DFT results

Co2FeMnNi4 (space group C2/m), [001] axis strained uniaxially by -1.2%; GGA-PBE; net magnetic moment μ 1.3 μB per atom
Sr6CN2S (space group P4/mmm); GGA-PBE (remark: doubtful: the gap is so narrow that the bands may be crossed or inverted); computed minimum direct band gap 0.049 eV
O4SiSn (space group P2), -1.6% biaxial strain parallel to (100); GGA-PBEsol; length of lattice vector a 5.788 Å; b 5.192 Å; cell length c 8.261 Å; ρ_calc 4.266 g/cm^3; average distance from each atom to its closest neighbor 1.725 Å; minimum distance from Si to its nearest neighbors 1.635 Å
BiO6V2 (space group P4_2/mnm); r2SCAN meta-GGA; net magnetic moment μ 0.1 μB per atom
GeS (germanium(II) sulfide), freestanding sheet, +1.5% in-plane biaxial strain; GGA-PBEsol; lowest Γ-point phonon frequency excluding acoustic modes (imaginary reported as negative) 83.87 cm^-1
Hf2N8Ti3Zr3 (space group P2/m), -4.5% biaxial strain parallel to (001); SevenNet-l3i5 (machine-learned potential); ΔE vs. the undeformed cell 89.37 meV atom⁻¹; average in-plane normal stress (+ tensile, − compressive) -32.75 GPa
INaO4 (space group I4_1/a); DFT-LDA; length of lattice vector a 5.202 Å; cell length c 11.36 Å; ρ_calc 4.622 g/cm^3; average distance from each atom to its closest neighbor 1.889 Å; minimum distance from I to its nearest neighbors 1.783 Å; maximum distance from I to its first-shell neighbors 1.783 Å [measured: a = 5.32, c = 11.93 Å (scheelite type), density = 4.17 g/cm³]
Cd2O3Zn (space group P-6m2); SCAN; DOS within ~0.4 eV of EF 0.135 states/eV per atom